DFT results

crystal & space group & system & functional & remark & result \\
\hline
InSbF₆ & #12 & uniaxial [100] strain of -1.5% & DFT (PBEsol) & - & energy relative to the unstrained cell 0.635 meV/atom; uniaxial stress, positive in tension -0.268 GPa \\
aluminum tetraoxycarbide & #36 & uniaxial [001] strain of +0.5% & r2SCAN meta-GGA & - & energy relative to the unstrained cell 0.137 meV/atom; uniaxial stress, positive in tension 0.837 GPa \\
bismuth dioxide & #15 & -3% (100) biaxial strain & DFT (PBEsol) & doubtful: two programs disagree under PBEsol & energy relative to the unstrained cell 14.74 meV/atom \\
CrSi & P213 & -4.5% uniaxial strain along [110], other dimensions held & MACE-MPA-0 (machine-learned potential) & - & energy relative to the unstrained cell 24.88 meV/atom; uniaxial stress, positive in tension -13.79 GPa \\
GaAl₄P₂As₃ & #160 & applied [112̄0]–[0001] shear of +3.6% & SevenNet-l3i5 (machine-learned potential) & - & energy relative to the unstrained cell 2.723 meV/atom; shear stress 1.087 GPa \\
ordered Sn₀.₅Ge₀.₅Se & #166 & under uniaxial strain of +3% in the [112̄0] direction, other dimensions fixed & r2SCAN meta-GGA & - & energy relative to the unstrained cell 6.542 meV/atom; uniaxial stress, positive in tension 2.882 GPa \\
KGaGeO4 & I-4 & -3% uniaxial strain along [110] & CHGNet 0.3.0 (machine-learned potential) & - & energy relative to the unstrained cell 2.100 meV/atom; uniaxial stress, positive in tension -1.242 GPa \\
GaB4P5 & R3m & -1.5% biaxial strain in the (0001) plane, other dimensions held & PET-OMat-S (machine-learned potential) & - & energy relative to the unstrained cell 5.630 meV/atom; mean in-plane stress, positive in tension -4.688 GPa \\
zinc oxide & #160 & biaxially strained by -3% in the (101̄0) plane, cell otherwise fixed & CHGNet 0.3.0 (machine-learned potential) & - & energy relative to the unstrained cell 20.29 meV/atom; mean in-plane stress, positive in tension -9.634 GPa \\
ordered Cd₀.₈Hg₀.₂O & #12 & +3.6% (001) biaxial strain & r2SCAN meta-GGA & doubtful & energy relative to the unstrained cell 16.33 meV/atom \\
HfPdFeGa & I-4m2 & +1.2% shear strain between [001] and [110] & PET-OMat-S (machine-learned potential) & - & energy relative to the unstrained cell 0.464 meV/atom; shear stress 0.764 GPa \\
Ti₃NbCu₂ & #123 & +1.2% (100) biaxial strain & PET-OMat-S (machine-learned potential) & - & energy relative to the unstrained cell 0.554 meV/atom; mean in-plane stress, positive in tension 0.418 GPa \\
VMnPt₄Al₂ & #99 & applied [100]–[001] shear of +2.25% & PET-OMat-S (machine-learned potential) & - & energy relative to the unstrained cell 1.837 meV/atom; shear stress 1.761 GPa \\
C10H14O4Pt & P-1 & -2.4% biaxial strain in the (001) plane, other dimensions held & r2SCAN+D3(BJ) & - & energy relative to the unstrained cell 1.211 meV/atom; mean in-plane stress, positive in tension -1.004 GPa \\
distorted-rutile niobium dioxide & #88 & applied [001]–[110] shear of +1.2% & DFT (PBEsol) & - & energy relative to the unstrained cell 0.462 meV/atom; shear stress 1.012 GPa \\
RuPdNi₂B₂ & #42 & -2.4% (010) biaxial strain & DFT (PBEsol) & - & energy relative to the unstrained cell 16.76 meV/atom; mean in-plane stress, positive in tension -11.73 GPa \\
LiAgC2 & P-6m2 & +1.5% biaxial strain in the (0001) plane & MACE-MPA-0 (machine-learned potential) & - & energy relative to the unstrained cell 2.927 meV/atom; mean in-plane stress, positive in tension 1.686 GPa \\
InB₃N₂P₂ & #25 & +1.5% (010) biaxial strain & rev-vdW-DF2 & - & energy relative to the unstrained cell 10.41 meV/atom; mean in-plane stress, positive in tension 7.733 GPa \\
Hf₂IrSi₂ & #127 & applied [100]–[001] shear of +1.5% & PET-OMat-S (machine-learned potential) & - & energy relative to the unstrained cell 1.252 meV/atom; shear stress 1.654 GPa \\
Co₃Ni & #166 & +3% (0001) biaxial strain & MEAM (force field) & - & energy relative to the unstrained cell 20.43 meV/atom; mean in-plane stress, positive in tension 9.325 GPa \\
RhAlCu₂ & #25 & -1% (001) biaxial strain & SevenNet-0 (machine-learned potential) & - & energy relative to the unstrained cell 1.161 meV/atom; mean in-plane stress, positive in tension -1.403 GPa \\
GaAl₃N₂P₂ & #156 & -1.5% (112̄0) biaxial strain & MACE-MPA-0 (machine-learned potential) & - & energy relative to the unstrained cell 4.036 meV/atom; mean in-plane stress, positive in tension -2.776 GPa \\
WMoRuCo₅ & #5 & under uniaxial strain of -2.4% in the [010] direction, other dimensions fixed & PET-OMat-S (machine-learned potential) & - & energy relative to the unstrained cell 10.33 meV/atom; uniaxial stress, positive in tension -11.75 GPa \\
K4Na2SbBi & P-6m2 & -1.2% uniaxial strain along [1-100] & PET-MAD-S 1.6 (machine-learned potential) & - & energy relative to the unstrained cell 0.489 meV/atom; uniaxial stress, positive in tension -0.335 GPa \\